Simulation summary

[r2SCAN] trigonal La2NSeF (P3m1, #156): mean atomic volume = 21.6 Å³ per atom
[HSE06] cubic K3BiF6 (Fm-3m, #225): mean atomic volume = 21.5 Å³ per atom